DFT results

We ran r2SCAN meta-GGA on ZnSc2HfO6 [P-6m2] (remark: doubtful: the gap is so narrow that the bands may be crossed or inverted) and found that its calculated minimum direct energy gap is 0.207 eV.

When GaBN2 [P3m1] (-1% biaxial strain in the (0001) plane) is calculated with HSE06 hybrid DFT, the calculated minimum direct energy gap is 4.708 eV and the directional harmonic mean hole mass ⟨1/m_h*⟩⁻¹ is 0.699 m0.

When VS2H [R3m] (+2% uniaxial deformation along [1-100]) is calculated with rVV10, the calculated minimum direct energy gap is 1.809 eV.

When Cd4MgSTe4 [R3m] is calculated with HSE06 hybrid DFT, the calculated minimum direct energy gap is 1.253 eV and the directional harmonic mean hole mass ⟨1/m_h*⟩⁻¹ is 0.309 m0.

When C6H10ClNO2 [P-1] is calculated with HSE06+D3, the calculated minimum direct energy gap is 6.857 eV.

When Sr4BaS5 (strontium barium sulfide) [I4/mmm] is calculated with DD-PBE0, the calculated minimum direct energy gap is 3.764 eV.

We ran HSE06 hybrid DFT on RbNbS3 (rubidium niobium sulfide) [Amm2] (in the KNbS3 lattice) and found that its calculated minimum direct energy gap is 1.615 eV.

We ran mBJ on Pb2SnSTe2 [I4/mmm] (external pressure of 4.5 GPa) and found that its calculated minimum direct energy gap is 0.337 eV.

We ran TPSS on HfSi2O6 [C2] and found that its calculated minimum direct energy gap is 5.929 eV.

We ran r2SCAN meta-GGA on YAlGeO5 [Pbam] (shear strain of +2.25% between the [100] and [001] directions) and found that its calculated minimum direct energy gap is 4.741 eV.

Experimentally, AgAlTe2 (I-42d) has a band gap of 2.2 eV (chalcopyrite). When chalcopyrite silver aluminum ditelluride is calculated with HSE06 hybrid DFT, the calculated minimum direct energy gap is 2.074 eV.

When Zr2PtS6 (zirconium platinum sulfide) [P-3m1] is calculated with TASK, the calculated minimum direct energy gap is 1.756 eV.